{"formula": "Ir3Pt", "sg": "Cmmm", "case": "Zn substituting for Pt, 1 in 8", "xc": "DFT (PBE)", "density of states within about 0.4 eV of the Fermi level [states/eV per atom]": 1.170}
{"formula": "W14TaMo", "sg": "I-42m", "xc": "RPBE", "density of states within about 0.4 eV of the Fermi level [states/eV per atom]": 0.431}
{"formula": "zirconium nitride (Zr3N2)", "sg": "R-3c, rhombohedral", "xc": "DFT (PBEsol)", "density of states within about 0.4 eV of the Fermi level [states/eV per atom]": 0.455}
{"formula": "Cr3Ga intermetallic", "sg": "Pm-3n, cubic", "case": "Ge-on-Ga substitution, 25% Ge doping", "xc": "DFT (PBEsol)", "density of states within about 0.4 eV of the Fermi level [states/eV per atom]": 0.680}
{"formula": "C1 Fe8 N1", "sg": "Fm-3m, cubic", "xc": "LAK", "density of states within about 0.4 eV of the Fermi level [states/eV per atom]": 0.632, "spin polarisation near the Fermi level [%]": -68.02, "largest spin moment on one atom [μB]": 3.112}
{"formula": "Co2 Ge1 Ni2 Si7", "sg": "Fmm2, orthorhombic", "case": "Cu-on-Si substitution (site 1 of 5), substitution level 1/14", "xc": "r2SCAN meta-GGA", "density of states within about 0.4 eV of the Fermi level [states/eV per atom]": 0.279}
{"formula": "AgPb intermetallic", "sg": "Pm-3m, cubic", "case": "neutral Pb vacancy, calculated in a cell of 32 atoms", "xc": "LAK", "density of states within about 0.4 eV of the Fermi level [states/eV per atom]": 0.349}
{"formula": "barium strontium tantalum oxide (BaSrTa2O6)", "sg": "P4/mmm, tetragonal", "case": "N-on-O substitution (site 1 of 3), 16.7% N doping", "xc": "PW91", "remark": "doubtful", "density of states within about 0.4 eV of the Fermi level [states/eV per atom]": 0.194}
{"formula": "AuCuSn2 intermetallic", "sg": "R3, rhombohedral", "case": "neutral Cu vacancy (site 2 of 3), calculated in a cell of 24 atoms", "xc": "revPBE", "density of states within about 0.4 eV of the Fermi level [states/eV per atom]": 0.379}
{"formula": "molybdenum iron phosphide (MoFeP)", "sg": "Pnma, orthorhombic", "xc": "DFT (PBEsol)", "density of states within about 0.4 eV of the Fermi level [states/eV per atom]": 0.806}
{"formula": "tin silicide (SnSi5)", "sg": "P-3m1, trigonal", "xc": "r2SCAN meta-GGA", "density of states within about 0.4 eV of the Fermi level [states/eV per atom]": 0.064}
{"formula": "ReRu intermetallic", "sg": "R-3m, rhombohedral", "case": "neutral Re vacancy, calculated in a cell of 32 atoms", "xc": "DFT (PBEsol)", "density of states within about 0.4 eV of the Fermi level [states/eV per atom]": 0.989}
{"formula": "Ga5N2P2As", "sg": "R3m", "case": "neutral H interstitial, 40-atom cell", "xc": "r2SCAN meta-GGA", "density of states within about 0.4 eV of the Fermi level [states/eV per atom]": 0.071}
{"formula": "Ni4AuCuSn2", "sg": "R-3m", "case": "Co substituting for Ni (next to 3 Au, 1 Cu, 6 Ni and 4 Sn), 6.25% Co", "xc": "DFT-LDA", "density of states within about 0.4 eV of the Fermi level [states/eV per atom]": 0.606}
{"formula": "Fe4 Ge1 Mg1 O8", "sg": "F-43m, cubic", "xc": "optB86b-vdW+U", "density of states within about 0.4 eV of the Fermi level [states/eV per atom]": 0.315, "spin polarisation near the Fermi level [%]": -99.95, "largest spin moment on one atom [μB]": 4.057}
{"formula": "titanium tantalum niobium carbide (TiTaNb2C2)", "sg": "P3m1, trigonal", "xc": "DFT (PBEsol)", "density of states within about 0.4 eV of the Fermi level [states/eV per atom]": 0.593}
{"formula": "TaW2SnSe3S5", "sg": "P3m1", "case": "neutral Se vacancy (next to 3 W), 48-atom cell", "xc": "DFT-LDA", "density of states within about 0.4 eV of the Fermi level [states/eV per atom]": 0.338}
{"formula": "C1 N1 Nb1 Ti1", "sg": "P-1, triclinic", "case": "neutral N vacancy (next to 2 Nb and 4 Ti), calculated in a cell of 32 atoms", "xc": "r2SCAN+D3(BJ)-ATM", "density of states within about 0.4 eV of the Fermi level [states/eV per atom]": 0.356}
{"formula": "Au3Ag4In5 intermetallic", "sg": "Cm, monoclinic", "xc": "PW91", "density of states within about 0.4 eV of the Fermi level [states/eV per atom]": 0.293}
{"formula": "TaNbRu2", "sg": "P4/mmm", "case": "W substituting for Ta, under -0.8% of biaxial strain in the (001) plane, 12.5% W", "xc": "DFT (PBEsol)", "density of states within about 0.4 eV of the Fermi level [states/eV per atom]": 0.847}
{"formula": "MAX-phase Zr2InN", "case": "Hf-on-Zr substitution, substitution level 1/16", "xc": "DFT (PBEsol)", "density of states within about 0.4 eV of the Fermi level [states/eV per atom]": 0.395}
{"formula": "In2NAs", "sg": "R3m", "xc": "vdW-DF-cx", "density of states within about 0.4 eV of the Fermi level [states/eV per atom]": 0.191}
{"formula": "Hf1 S2 Se2 Ti1", "sg": "P2/m, monoclinic", "case": "As-on-Se substitution, 25% As doping", "xc": "PBE+D3(BJ)", "density of states within about 0.4 eV of the Fermi level [states/eV per atom]": 0.301}
{"formula": "PdIn intermetallic", "sg": "P4/mmm, tetragonal", "case": "Hg-on-In substitution, biaxial ε∥ = +1% on (001), 25% Hg", "xc": "r2SCAN meta-GGA", "density of states within about 0.4 eV of the Fermi level [states/eV per atom]": 0.383}